{"formula": "Pb6SnS7 (lead tin sulfide)", "sg": "Immm", "case": "neutral Sn-on-Pb antisite defect (site 3 of 3), 28-atom cell, from the pure elements", "xc": "DFT (r2SCAN)", "ΔE_f [eV]": 0.6}
{"formula": "SnTe5", "sg": "P2/m", "case": "(100) surface, 21.9 Å film", "xc": "r2SCAN+D3(BJ)-ATM", "mean density of states in a window of roughly ±0.2 eV centred on E_F [states/eV per atom]": 0.583}
{"formula": "Zr2In", "sg": "Cmcm", "xc": "DFT (r2SCAN)", "B_0 [GPa]": 104}
{"formula": "monoclinic lanthanum orthovanadate", "case": "Ce substitutional on La, 1 in 4", "xc": "DFT (PBEsol)", "length of lattice vector a [Å]": 6.646, "cell length b [Å]": 7.225, "lattice parameter c [Å]": 8.299, "average distance from the dopant site to its 9 nearest neighbors [Å]": 2.547, "volume change per atom [%]": -0.805}
{"formula": "FeCoTe4", "sg": "P2/m", "case": "sheet, 1 layer", "xc": "HSE12", "theoretical band gap E_g [eV]": 0.0}
{"formula": "SrPtZn intermetallic", "sg": "P-62m", "case": "(10-10) slab, 18.8 Å film", "xc": "DFT (PBEsol)", "work function Φ [eV]": 2.4}
{"formula": "Ca3Pd2 intermetallic", "sg": "P4/mbm", "case": "neutral B at an interstitial site, 30-atom cell", "xc": "vdW-DF3-opt2", "mean density of states in a window of roughly ±0.4 eV centred on E_F [states/eV per atom]": 0.492}
{"formula": "Fe2Co3", "case": "(0001) film, about 8 Å thick ({111} on the underlying cubic axes), with Pd for the outermost Co", "xc": "PBEsol+SOC", "work function Φ [eV]": 4.4}